When the recoil ejection of Si from the surface of silicon (100)-(2×1) whose dimers each carry one NH₂ and one hydrogen, with all NH₂ on one side of the row (Si launched straight out along the surface normal, 4×Si-Si bonds, 3.49 Å under the highest atom, A = 1.18 nm², T = 0 K) is calculated with r2SCAN meta-GGA, the ⟨d(Si-Si)⟩ to the surface before the kick is 2.37 Å.